DFT results

Q: What does optB88-vdW give for Ca2IrRh3 [R-3m]?
A: The DOS near EF (about ±0.4 eV) is 1.055 states/eV per atom.